When HfNb2Re3 (P4/mmm) is calculated with DFT-r2SCAN, the nearest neighbours (Nb–Re) is 2.74 Å and the nearest neighbours (Hf–Re) is 2.83 Å. When the nickel chromium selenide Ni₃CrSe₄ (P4̄3m, #215) is calculated with DFT-r2SCAN, the nearest neighbours (Cr–Se) is 2.32 Å and the nearest neighbours (Ni–Se) is 2.33 Å. We ran DFT-r2SCAN on intermetallic Hf₆CuIn₂ (P6̄2m, #189) and found that its nearest neighbours (Hf–Cu) is 2.64 Å and its nearest neighbours (Hf–In) is 3.00 Å. We ran DFT-r2SCAN on intermetallic Hf₂FePd₉ (P4/mmm, #123) and found that its nearest neighbours (Fe–Pd) is 2.75 Å, its nearest neighbours (Pd–Pd) is 2.75 Å and its nearest neighbours (Hf–Pd) is 2.77 Å. When C₃H₁₅Mo₃N₃S₄ (P1̄, #2) is calculated with r2SCAN+rVV10, the nearest neighbours (N–H) is 1.02 Å, the nearest neighbours (H–C) is 1.09 Å, the nearest neighbours (N–Mo) is 2.29 Å and the nearest neighbours (Mo–S) is 2.43 Å. When the silver copper rhodium oxide AgCuRhO₄ (Imma, #74) is calculated with DFT-r2SCAN, the nearest neighbours (Cu–O) is 1.91 Å, the nearest neighbours (Rh–O) is 1.98 Å and the nearest neighbours (Ag–O) is 2.18 Å. We ran DFT-r2SCAN on the hafnium zinc arsenide Hf₆ZnAs₂ (P6̄2m, #189) and found that its nearest neighbours (Hf–Zn) is 2.61 Å and its nearest neighbours (Hf–As) is 2.79 Å. When L21 TiMnRh₂ is calculated with DFT-r2SCAN, the nearest neighbours (Mn–Rh) is 2.65 Å and the nearest neighbours (Ti–Rh) is 2.65 Å. When intermetallic Pd₃Au₄Zn₂ (Immm, #71) is calculated with DFT-r2SCAN, the nearest neighbours (Au–Zn) is 2.52 Å, the nearest neighbours (Pd–Zn) is 2.63 Å and the nearest neighbours (Pd–Pd) is 2.83 Å. We ran DFT-r2SCAN on Na4Sc3NpS8 (R-3m) and found that its nearest neighbours (Sc–S) is 2.62 Å, its nearest neighbours (Np–S) is 2.75 Å and its nearest neighbours (Na–S) is 2.80 Å. We ran r2SCAN+rVV10 on the thallium dysprosium indium iodide Tl₂DyInI₆ (R3, #146) and found that its nearest neighbours (Dy–I) is 3.01 Å, its nearest neighbours (In–I) is 3.34 Å and its nearest neighbours (Tl–I) is 3.46 Å. When intermetallic VFe₂Pt (P4/mmm, #123) is calculated with DFT-r2SCAN, the nearest neighbours (Fe–Pt) is 2.64 Å and the nearest neighbours (V–Fe) is 2.64 Å. When Rb3PuNb2O8 (P-3m1) is calculated with DFT-r2SCAN, the nearest neighbours (Nb–O) is 1.79 Å, the nearest neighbours (Pu–O) is 2.35 Å and the nearest neighbours (Rb–O) is 2.65 Å. We ran DFT-r2SCAN on the sodium zinc sulfide Na₂ZnS₂ (Ibam, #72) and found that its nearest neighbours (Zn–S) is 2.36 Å and its nearest neighbours (Na–S) is 2.77 Å. We ran r2SCAN+U+rVV10 on CdWF6 (C2/m) and found that its nearest neighbours (W–F) is 1.94 Å and its nearest neighbours (Cd–F) is 2.20 Å. When the gallium hafnium bromide Ga₃HfBr₇ (Cm, #8) is calculated with r2SCAN+rVV10, the nearest neighbours (Hf–Br) is 2.57 Å and the nearest neighbours (Ga–Br) is 2.59 Å. We ran r2SCAN+rVV10 on C₆H₁₄N₂ (P2₁/c, #14) and found that its nearest neighbours (C–H) is 1.09 Å and its nearest neighbours (C–N) is 1.45 Å. We ran DFT-r2SCAN on intermetallic FeRuIr₂ (Pmmm, #47) and found that its nearest neighbours (Ir–Ir) is 2.65 Å, its nearest neighbours (Fe–Ir) is 2.66 Å and its nearest neighbours (Ru–Ir) is 2.68 Å. When CaHf2Pd3 (P4/mmm) is calculated with DFT-r2SCAN, the nearest neighbours (Hf–Pd) is 2.74 Å and the nearest neighbours (Ca–Pd) is 3.25 Å. When the barium copper antimonide Ba₃Cu₂Sb₄ (C2/m, #12) is calculated with r2SCAN+rVV10, the nearest neighbours (Cu–Sb) is 2.54 Å and the nearest neighbours (Ba–Sb) is 3.48 Å. When MnFeP₄O₁₂ (C2/c, #15) is calculated with r2SCAN+U, the nearest neighbours (P–O) is 1.47 Å, the nearest neighbours (Fe–O) is 2.03 Å and the nearest neighbours (Mn–O) is 2.09 Å. When the potassium sodium beryllium iodide KNaBeI₄ (P2₁/m, #11) is calculated with r2SCAN+rVV10, the nearest neighbours (Be–I) is 2.40 Å, the nearest neighbours (Na–I) is 3.15 Å and the nearest neighbours (K–I) is 3.45 Å. When the yttrium chromium arsenide YCrAs₃ (Pmc2₁, #26) is calculated with DFT-r2SCAN, the nearest neighbours (Cr–As) is 2.48 Å, the nearest neighbours (As–As) is 2.66 Å and the nearest neighbours (Y–As) is 2.97 Å. We ran DFT-r2SCAN on Ca2RuZnN (P4/mmm) and found that its nearest neighbours (Ru–N) is 1.90 Å, its nearest neighbours (Ca–N) is 2.48 Å and its nearest neighbours (Ca–Zn) is 3.13 Å. When Mn₂(PO₄)Cl (Pna2₁, #33) is calculated with r2SCAN+U, the nearest neighbours (P–O) is 1.53 Å, the nearest neighbours (Mn–O) is 2.09 Å and the nearest neighbours (Mn–Cl) is 2.48 Å. We ran DFT-r2SCAN on intermetallic YCoSn₂ (Immm, #71) and found that its nearest neighbours (Co–Sn) is 2.50 Å, its nearest neighbours (Y–Sn) is 3.05 Å and its nearest neighbours (Y–Co) is 3.30 Å. When Zr2MnIr4Si3 (P-4m2) is calculated with DFT-r2SCAN, the nearest neighbours (Ir–Si) is 2.28 Å, the nearest neighbours (Mn–Ir) is 2.41 Å and the nearest neighbours (Zr–Ir) is 3.05 Å. We ran DFT-r2SCAN on PrIr2Ge2 (P4/nmm) and found that its nearest neighbours (Ir–Ge) is 2.45 Å and its nearest neighbours (Pr–Ir) is 3.25 Å. When TiCuAs2 (P4/nmm) is calculated with DFT-r2SCAN, the nearest neighbours (Cu–As) is 2.50 Å, the nearest neighbours (As–As) is 2.60 Å and the nearest neighbours (Ti–As) is 2.69 Å. We ran r2SCAN+U on FeCr(PO₄)₂ (P2₁/m, #11) and found that its nearest neighbours (P–O) is 1.51 Å, its nearest neighbours (Fe–O) is 1.91 Å and its nearest neighbours (Cr–O) is 1.93 Å. We ran r2SCAN+rVV10 on C16H14CoN2O5 (P-1) and found that its nearest neighbours (H–O) is 0.99 Å, its nearest neighbours (H–C) is 1.08 Å, its nearest neighbours (C–O) is 1.25 Å, its nearest neighbours (N–C) is 1.33 Å, its nearest neighbours (C–C) is 1.36 Å and its nearest neighbours (Co–O) is 2.03 Å. When C₁₆H₂₆O₂S₂ (P1̄, #2) is calculated with r2SCAN+rVV10, the nearest neighbours (C–H) is 1.09 Å, the nearest neighbours (C–C) is 1.39 Å and the nearest neighbours (O–S) is 1.50 Å.